{"formula": "ordered K2SiAs1.5P0.5", "sg": "Cm", "xc": "HSE", "remark": "doubtful: it includes the strain energy of another functional's geometry", "energy of mixing from K2SiP2 and K2SiAs2 in the Ibam structure [meV/atom]": 1.348}